First-principles data

[r2SCAN meta-GGA] an extra C atom in amorphous Ta50N32O18, in one cell, at the most stable site, with nearby atoms Ta 2.13, Ta 2.17, Ta 2.17, Ta 2.18, Ta 2.38, Ta 2.41 Å away (remark: a most stable site has a host atom moved to another place, and a lower one may have been missed; a learned potential made the glass): lowest of the three local vibrational mode (LVM) frequencies of C in the frozen host = 422 1/cm, middle of the three C normal-mode frequencies in a rigid host = 657 1/cm, carbon vibrational wavenumber in the fixed host (highest of three modes) = 710 1/cm
[rev-vdW-DF2] atomic C on the Ni-terminated δ-Ni2Si(100) surface, axes b < a < c, 1.9 C atoms/nm², most stable site: smallest of the three carbon vibration frequencies in the rigid-lattice approximation = 303 1/cm, second lowest of the three C normal-mode frequencies in a rigid host = 445 1/cm, ν_max(C) (highest of 3 modes, fixed host) = 732 1/cm